Computed values

orthorhombic LaPdCd4 [Cmcm, No. 63] / DFT (PBE) / ΔH_f -0.38 eV/atom
tetragonal Sr2Mn4SbP3 [P4mm, No. 99] / r²SCAN+rVV10 / ΔH_f -0.90 eV/atom
orthorhombic Zr2ZnN [Cmcm, No. 63] / r²SCAN+rVV10 / ΔH_f -1.19 eV/atom
HfTa2Os2B2 [Cmmm] / r2SCAN meta-GGA / ΔH_f -0.70 eV/atom
rhombohedral thallium(I) hexafluoroantimonate [R-3, No. 148] / r2SCAN meta-GGA / ΔH_f -2.48 eV/atom
hexagonal KAgS [P63/mmc, No. 194] / HSEsol / ΔH_f -0.75 eV/atom
BaLaCuTeSe2 [Cmcm] / HSE06 hybrid DFT / ΔH_f -1.74 eV/atom
orthorhombic LuReO2N2 [Cmcm, No. 63] / DFT (PBE) / ΔH_f -1.45 eV/atom